Simulation summary

Calculations on a nitrogen vacancy defect (v_N) in GaN (gallium mononitride) (spin magnetic moments of 0 and 1 μB in charge states +3 and +2, respectively) with DD-r2SCAN (remark: one charge is never the lowest (negative U); from an extrapolated curve; such barriers missed their lab check, and real ones can be far lower) yield an electron capture barrier E_b (classical, CCD, initial charge state q = +3) of 1.20 eV.
Calculations on manganese at a substitutional site (Mn_Si) in Si (elemental silicon) (spin magnetic moments of 4 and 5 μB in charge states -1 and -2, respectively) with DD-r2SCAN (remark: such barriers missed their lab check, and real ones can be far lower) yield an electron capture barrier E_b (classical, CCD, initial charge state q = -1) of 0.00 eV, a Marcus electron-capture barrier, q = -1 of 0.00 eV and a Marcus hole-capture barrier, q = -2 of 2.21 eV.
With DD-r2SCAN, we obtain for a rhodium-on-silicon substitution (Rh_Si) in β-trisilicon tetranitride (spin magnetic moments of 2 and 3 μB in charge states -1 and -2, respectively) (remark: such barriers missed their lab check, and real ones can be far lower) an electron capture barrier E_b (classical, CCD, initial charge state q = -1) of 1.71 eV, a Marcus electron-capture barrier, q = -1 of 1.80 eV and a Marcus hole-capture barrier, q = -2 of 2.22 eV.
With HISS, we obtain for boron in an interstitial position (B_i) in 4H-carborundum (spin magnetic moments of 1 and 0 μB in charge states +2 and +1, respectively) (remark: such barriers missed their lab check, and real ones can be far lower) a classical activation energy for hole capture at charge +1, from the CC diagram of 0.53 eV and a Marcus hole-capture barrier, q = +1 of 0.63 eV.
With DD-r2SCAN, we obtain for a lead-on-hafnium substitution (Pb_Hf) in m-hafnium(IV) oxide (spin magnetic moments of 0 and 1 μB in charge states 0 and -1, respectively) (remark: one charge is never the lowest (negative U); such barriers missed their lab check, and real ones can be far lower) an electron capture barrier E_b (classical, CCD, initial charge state q = 0) of 0.54 eV and a Marcus electron-capture barrier, q = 0 of 0.48 eV.
With HISS, we obtain for Ir on Si's site in α-quartz SiO2 (space group P3221) (net spin 1 μB at charge +2 and 0 μB at charge +1) (remark: the carrier changes its orbital on the way; such barriers missed their lab check, and real ones can be far lower) a classical activation energy for hole capture at charge +1, from the CC diagram of 0.14 eV and a Marcus hole-capture barrier, q = +1 of 0.12 eV.
Calculations on a nitrogen-on-oxygen substitution (N_O) in beta-gallium sesquioxide (space group C2/m) (oxygen site having 3 gallium neighbours, mean distance 1.91 Å, excess of spin-up over spin-down worth 1 μB at charge +4 and 0 μB at charge +3) with DD-r2SCAN (remark: it has rearranged away from the named sites; the same atoms are lower as another defect; one charge is never the lowest (negative U); the spin is unsure; such barriers missed their lab check, and real ones can be far lower) yield an electron capture barrier E_b (classical, CCD, initial charge state q = +4) of 0.81 eV and a Marcus electron-capture barrier, q = +4 of 0.50 eV.
With HSE06, we obtain for a nitrogen-on-oxygen substitution (N_O) in InGaZnO4 (indium gallium zinc oxide) (space group P2/m) (ordered cations, at the O site with nearest neighbours 2 Ga + 2 Zn (d_avg = 2.03 Å), spin moment 1 μB in the 0 charge state and 0 μB in the -1 charge state) (remark: such barriers missed their lab check, and real ones can be far lower) an electron capture barrier E_b (classical, CCD, initial charge state q = 0) of 0.02 eV, a Marcus electron-capture barrier, q = 0 of 0.01 eV, a classical activation energy for hole capture at charge -1, from the CC diagram of 0.54 eV and a Marcus hole-capture barrier, q = -1 of 0.24 eV.